trigonal Lu2ThO4F2 [No. 164] by r²SCAN -> ρ 9.53 g/cm³, energy above the lowest-energy combination of other phases 43 meV per atom, atomisation energy per atom 7.20 eV/atom
Tl2NbVBr6 [P21/m] by r²SCAN+U+rVV10 -> ρ 5.91 g/cm³, energy above the lowest-energy combination of other phases 88 meV per atom